First-principles data

BiAuO3 (Pbcm), at 300 K
functional: DFT (r2SCAN)
phonon frequency below which 50% of the heat is carried for a grain size of 100 nm: 52 1/cm
phonon frequency below which 90% of the heat is carried for a grain size of 100 nm: 307 1/cm

BaPdAs$_2$ (No. 63)
functional: DFT (r2SCAN)
remark: has imaginary modes; without LO-TO splitting
highest phonon wavenumber at q = 0 (without LO–TO splitting): 191 1/cm

Ba$_2$CaAl$_2$P$_4$ (No. 12)
functional: r²SCAN+rVV10 and r²SCAN
electron Fröhlich coupling constant: 0.822
polaronic binding energy of a conduction electron: 27 meV
polaron-renormalized electron effective mass: 0.41 mₑ
hole–LO-phonon Fröhlich coupling α$_h$: 1.19
hole polaron binding energy: 40 meV
polaron-renormalized hole effective mass: 1.0 mₑ

LaTa$_3$O$_9$ (No. 62), valence-band holes
functional: HSE06 + spin-orbit coupling
Seebeck coefficient S at T = 600 K and doping concentration 1e+18 cm⁻³: 710 μV K⁻¹
Seebeck coefficient S at T = 600 K and doping concentration 1e+19 cm⁻³: 512 μV K⁻¹
Seebeck coefficient S at T = 600 K and doping concentration 1e+20 cm⁻³: 318 μV K⁻¹
Seebeck coefficient S at T = 600 K and doping concentration 1e+21 cm⁻³: 145 μV K⁻¹

Ba$_2$InGaS$_5$ (No. 36), valence-band holes
functional: HSE06 + spin-orbit coupling
peak τ-scaled power factor σS²/τ at 300 K: 5.2 ×10¹⁰ W/(m K² s)
peak τ-scaled power factor σS²/τ at 600 K: 13 ×10¹⁰ W/(m K² s)
peak τ-scaled power factor σS²/τ at 900 K: 18 ×10¹⁰ W/(m K² s)

β-MoNi$_4$
functional: DFT (r2SCAN)
dimensionless electron–phonon coupling (EPC) strength λ: 0.31
partial λ of the lowest three phonon branches relative to λ$_{tot}$: 27 %
SC transition temperature (Tc): 0.00 K
T$_c$^aniso: 0.00 K
Sommerfeld constant γ including the electron-phonon factor (1 + λ): 18 mJ/(K² mol of formula units)
D(E$_F$) including both spins: 1.19 per eV per atom

Li$_2$Sb (No. 190)
functional: r²SCAN + spin-orbit coupling
remark: The undoped crystal's own electrons and holes change the coefficient by 10 μV/K or more up to 10²¹ per cm³ at 300 K, up to 10²¹ at 600 K and up to 10²¹ at 900 K, and the second set's often at heavier doping and lower temperature too. Those values, of which some even have their sign reversed, hang on the overlap, and on giving electrons and holes the same relaxation time. r2SCAN can close a real gap. HSE06 gives these bands no gap
300 K conductivity-to-relaxation-time ratio (undoped): 170 ×10¹⁸ per Ω m s
600 K conductivity-to-relaxation-time ratio (undoped): 170 ×10¹⁸ per Ω m s
900 K conductivity-to-relaxation-time ratio (undoped): 180 ×10¹⁸ per Ω m s

Sr$_6$SeS$_5$ (No. 12), at 600 K
functional: r²SCAN+rVV10
phonon frequency below which 50% of the heat is carried for a grain size of 100 nm: 69 1/cm
phonon frequency below which 90% of the heat is carried for a grain size of 100 nm: 131 1/cm